DFT results

DFT-HSE06 gives a Si vacancy with added H near the interface of pseudomorphic Si0.75Ge0.25 on Si(001) (3.4 Å on the silicon side of interface no. 1) (remark: one site in one model; a nearby site is lower; a lower state of another sort isn't counted; not checked against measurements) a binding energy (positive if bound) relative to interstitial H 6.8 Å into the Si (Fermi level at the VBM of Si0.75Ge0.25) of 1.93 eV and a binding energy (positive if bound) relative to interstitial H 6.8 Å into the Si (Fermi level at mid-gap of Si0.75Ge0.25) of 2.39 eV.